Calculated properties

Compound & Symmetry & System & Method & Remark & Result \\
\hline
ordered Fe$_5$Sn$_{0.5}$Si$_{0.5}$ & C2/m, #12 & - & DFT-r2SCAN & - & magnetic moment per atom 2.1 Bohr magnetons per atom \\
half-Heusler TaCoSn & F-43m, #216 & $\mathrm{Hf_{Ta}}$ center, substitution level 1/8 & DFT-HSE06 & - & theoretical widest band gap in the vicinity of the Fermi level 1.144 eV; theoretical occupied-unoccupied gap 0.000 eV \\
Y$_2$Co$_2$Zn & P4/mbm, #127 & neutral $\mathrm{Va_{Co}}$ center, calculated in a cell of 30 atoms & DFT-PBEsol & - & near-Fermi-level density of states (DOS, window half-width ≈ 0.4 eV) 0.904 states/eV per atom; DOS spin polarization near E$_F$ -1.94 %; maximum site-projected spin moment 0.428 μ_B \\
AgCd$_2$AlO$_4$ & I-42m, #121 & - & DFT-r2SCAN & - & cell parameter a 5.115 Å; unit cell dimension c 8.757 Å \\
SnSi3C2Ge2 & C2 & - & DFT-HSE06 & - & theoretical widest band gap in the vicinity of the Fermi level 0.882 eV; theoretical occupied-unoccupied gap 0.882 eV \\
AgCu$_4$Al$_3$ & P3m1, #156 & - & DFT-PBEsol & - & frequency of the lowest Γ-point optical mode (negative values denote imaginary frequencies) 40.69 1/cm \\
Hf$_6$TiC$_5$N$_2$ & Cm, #8 & neutral $\mathrm{Va_{N}}$ center (next to 3 Hf and 3 Ti), calculated in a cell of 42 atoms & DFT-r2SCAN & doubtful: the average over energy may be far from the value at the Fermi level itself, and can even change the other way & near-Fermi-level density of states (DOS, window half-width ≈ 0.4 eV) 0.164 states/eV per atom \\
Nb$_5$Si$_4$ & P6$_3$/mcm, #193 & $\mathrm{As_{Si}}$ center (8-fold site), substitution level 1/16 & SG4 & - & substitution energy E$_{sub}$ 0.7 eV \\